Simulation summary

| Crystal | Case | Method | Remark | Zinc-67 quadrupolar coupling C_Q [MHz] |
|---|---|---|---|---|
| amorphous InGaZnO4 | Zn atom (bonded to 4 O; 2.51 Å from the defect) at interstitial H (charge +1; as a hydroxyl; nearest metals Ga at 2.5 Å, Zn at 2.5 Å, Zn at 2.7 Å, Ga at 2.8 Å and Ga at 3.0 Å) | LAK on r2SCAN geometries | such values missed their lab check; a learned potential made the glass; includes a lasting rearrangement of the glass; the sign means little, as η is near 1 | -15.4 |